{"formula": "ZnSeO₃·H₂O", "sg": "P2₁/c", "xc": "DFT-r2SCAN", "shear modulus of elasticity [GPa]": 17, "elastic modulus (E) [GPa]": 41}
{"formula": "NaNbO₃", "sg": "R-3c", "xc": "B3LYP", "remark": "without LO-TO splitting", "maximum zone-center phonon frequency (no LO-TO splitting) [cm-1]": 918}
{"formula": "Cu₂MgSnS₄", "sg": "I-42m", "xc": "DFT-HSE06", "Nv*K* (electrons, HSE06)": 0.9, "smallest principal electron effective mass (HSE06) [m_0]": 0.22, "me* (HSE06, heaviest direction) [m_0]": 0.24, "minimum same-k energy spacing from the lowest conduction band to the next near the conduction band minimum in HSE06 [eV]": 1.5, "assured electron complexity factor (HSE06)": 0.9, "assured electron DOS mass mde calculated with the HSE06 hybrid functional [m_0]": 0.22}
{"formula": "La₅PdSe₄", "sg": "I4/mmm", "xc": "r²SCAN+rVV10", "crystal density [g/cc]": 6.58, "E_hull (compound itself excluded from the hull) [meV per atom]": 37, "cohesion energy [eV/atom]": 5.57, "D(EF) [per eV per atom]": 0.69}
{"formula": "LiZr3In4", "sg": "I4/mmm", "xc": "r²SCAN+rVV10", "bulk modulus B [GPa]": 90}
{"formula": "CaCu3Sn4O12", "sg": "Im-3", "xc": "harmonic phonons (r²SCAN+U, with PBEsol+U's Born charges)", "softest zone-centre optic mode frequency (r²SCAN+U, negative when imaginary) [cm-1]": 89, "centroid of the r2SCAN+U phonon DOS [cm-1]": 351, "r2SCAN+U ZPE [meV per atom]": 65.3, "upper limit of the r²SCAN+U phonon spectrum [cm-1]": 718, "RMS displacement of Cu along one axis at 0 K (r2SCAN+U) [angstrom]": 0.0391, "Cu mean force constant ⟨F⟩ from r2SCAN+U [N/m]": 209}
{"formula": "HfNbSn", "sg": "Cmce", "xc": "DFT-r2SCAN", "formation enthalpy [eV/atom]": -0.35}
{"formula": "Mn₂CoB₂", "sg": "Cmmm", "case": "(041) slab", "xc": "DFT-r2SCAN", "electron work function [eV]": 4.53}
{"formula": "Y₄Pd₃Ga₁₆", "sg": "P4/mmm", "xc": "DFT-r2SCAN", "magnetic moment [μ_B/atom]": 0.00}
{"formula": "BaSrHfZrO₆", "sg": "F-43m", "xc": "r²SCAN+rVV10", "volume per atom [Å^3/atom]": 14.3}
{"formula": "RbLiMoO₄", "sg": "Cc", "xc": "DFT-r2SCAN", "magnetic moment [μ_B/atom]": 0.00}
{"formula": "MgZn₇O₈", "sg": "P3m1", "xc": "DFT-r2SCAN", "r2SCAN-calculated ε_inf": 4.06}
{"formula": "LaRhGa₂", "sg": "Cmmm", "xc": "DFT-r2SCAN", "bulk modulus B [GPa]": 96}
{"formula": "HgCd₄Te₅", "sg": "I-4", "xc": "DFT-r2SCAN", "volume per atom [Å^3/atom]": 35.2}
{"formula": "ZnBe₃Se₄", "sg": "P-43m", "xc": "DFT-r2SCAN", "r2SCAN-BTE phonon thermal conductivity at 300 K, maximised over all directions [W m-1 K-1]": 28.82}
{"formula": "LaRhGe₂", "sg": "Cmcm", "xc": "DFT-r2SCAN", "r2SCAN electron-phonon resistivity at 300 K in the lowest-resistivity direction [uOhm cm]": 20.92, "r2SCAN electrical resistivity anisotropy ratio (max/min)": 4.94, "ρph(77 K) from Ziman's formula with r2SCAN [uOhm cm]": 5.78, "phonon-limited (1/ρ)(dρ/dT) at T = 300 K from r2SCAN [% per K]": 0.351, "electron transport lifetime τtr at 300 K (Drude model, r2SCAN) [fs]": 7.4, "Drude plasma frequency calculated with r2SCAN [eV]": 4.62}